DFT results

According to PBE, B3 AlP has a V/N of 20.9 A^3/atom.

According to rVV10, C9Si7 [Pmm2] (under 0.5 GPa) has a density of electronic states g(E) within roughly 0.4 eV on either side of the Fermi level of 0.073 states/eV per atom.